formula & symmetry & system & functional & remark & top optical phonon [cm-1] & experiment \\
\hline
NiAg & #166 & under uniaxial strain of +1.5% in the [0001] direction & PBEsol & without LO-TO splitting & 238 & - \\
Ga4PAsSb2 & P3m1 & - & PET-MAD-S 1.6 (machine-learned potential) & without LO-TO splitting & 352 & - \\
NaMgAs & #129 & under uniaxial strain of -0.75% in the [001] direction & PBE & without LO-TO splitting & 304 & - \\
C (carbon) & #166 & - & LDA & without LO-TO splitting & 1612 & C (diamond, Fd-3m): highest zone-centre phonon = 1331 cm⁻¹ (Raman) \\
GeSnO4 & P21/c & +1.6% biaxial strain in the (001) plane & rigid-ion Morse (force field) & without LO-TO splitting & 885 & - \\
HfSnCl$_{8}$ & #3 & - & PET-OMat-S+D3(BJ) (machine-learned potential) & without LO-TO splitting & 378 & - \\
rock-salt zirconium nitride & - & +1.6% (001) biaxial strain & PBEsol & without LO-TO splitting & 512 & - \\
ZnNiBi$_{2}$ & #164 & - & MACE-MPA-0 (machine-learned potential) & without LO-TO splitting & 161 & - \\
ordered Ta$_{0.5}$Nb$_{1.5}$AsBi & #25 & - & PBEsol & without LO-TO splitting & 249 & - \\
Nb$_{2}$CB & #166 & - & SevenNet-l3i5 (machine-learned potential) & without LO-TO splitting & 696 & - \\
InS & - & sheet & LDA & without LO-TO splitting & 297 & - \\
Na4SrSe2F2 & P4/mmm & - & PET-MAD-S 1.6+D3(BJ) (machine-learned potential) & without LO-TO splitting & 288 & - \\
HfSnO4 & Cmmm & +1% uniaxial strain along [001], other dimensions held & PBE & without LO-TO splitting & 728 & - \\
VNbO$_{5}$ & #6 & - & PET-OMat-S+D3(BJ) (machine-learned potential) & without LO-TO splitting & 823 & - \\
CN$_{2}$Nb$_{2}$W & Pm & - & SevenNet-l3i5 (machine-learned potential) & without LO-TO splitting & 699 & - \\
FePt (iron platinum) & #221 & - & WC & not the ground state; without LO-TO splitting & 167 & - \\